Within r2SCAN+rVV10, amorphous Se-Ge-S (32 at.% Ge and 5 at.% S, balance Se) (remark: a learned potential made the glass) is found to have a mean Born charge of Ge of 2.37 e, a mean Born charge of S of -1.51 e and a mean Born charge of Se of -1.09 e. Within r2SCAN+rVV10, amorphous indium aluminum zinc tin oxide (Al/(In+Al+Zn+Sn) = 0.21, Zn/(In+Al+Zn+Sn) = 0.16, Sn/(In+Al+Zn+Sn) = 0.1) (remark: a learned potential made the glass) is found to have a mean Born charge of Al of 2.84 e, a mean Born charge of In of 3.24 e, a mean Born charge of O of -2.08 e, a mean Born charge of Sn of 3.98 e and a mean Born charge of Zn of 2.15 e. Within r2SCAN+rVV10, amorphous HfBaON (26.3 at.% Hf, 16.8 at.% Ba, 31.9 at.% O and 25 at.% N) (remark: a learned potential made the glass) is found to have a mean Born charge of Ba of 2.80 e, a mean Born charge of Hf of 4.09 e, a mean Born charge of N of -2.98 e and a mean Born charge of O of -2.52 e. amorphous titanium niobium silicon oxide (Nb/(Ti+Nb+Si) = 0.29, Si/(Ti+Nb+Si) = 0.28) was studied in r2SCAN+rVV10 (remark: a learned potential made the glass), where its mean Born charge of Nb equals 5.90 e, its mean Born charge of O equals -2.29 e, its mean Born charge of Si equals 3.99 e and its mean Born charge of Ti equals 4.87 e.